DFT results

Formula & Case & Functional & Shortest Mg-Rh distance from the solute [Å] & Bader charge of the Mg solute [e] & Voronoi volume of the Mg solute [Å³] \\
\hline
Mg at the Σ9 (114)[1-10] symmetric tilt grain boundary in fcc Rh & most stable site, one solute atom per 1.23 nm² & r2SCAN & 2.71 & 1.62 & 15.7 \\